Computed values

Compound & System & Theory & Remark & Result \\
\hline
t-phase Hf$_{0.5}$Zr$_{0.5}$O$_{2}$ (space group P42/nmc) with 12.5 cation% Te & fully relaxed, single Hf$_{14}$Zr$_{14}$Te$_{4}$O$_{64}$ SQS & r2SCAN+rVV10 & the tetragonal cell is distorted, and is tetragonal only on average & effective coordination number of Te 4.4; mean bond length of Te 2.053 Å; effective coordination number of Hf 6.4; mean bond length of Hf 2.121 Å; effective coordination number of Zr 6.6; mean bond length of Zr 2.154 Å \\
Te-doped monoclinic Hf$_{0.5}$Zr$_{0.5}$O$_{2}$ (P21/c) with 3.12% of cation sites substituted & fully relaxed, single Zr$_{16}$Hf$_{15}$TeO$_{64}$ SQS & r2SCAN+rVV10 & - & effective coordination number of Te 4.1; mean bond length of Te 2.033 Å; effective coordination number of Hf 6.7; mean bond length of Hf 2.129 Å; effective coordination number of Zr 6.7; mean bond length of Zr 2.141 Å \\
antipolar orthorhombic Pbca ZrO$_{2}$ with a tellurium cation fraction of 6.25% & fully relaxed, single Zr$_{30}$Te$_{2}$O$_{64}$ SQS & r2SCAN+rVV10 & - & effective coordination number of Te 4.4; mean bond length of Te 2.066 Å; effective coordination number of Zr 6.9; mean bond length of Zr 2.152 Å; effective coordination number of O 3.4; mean bond length of O 2.147 Å \\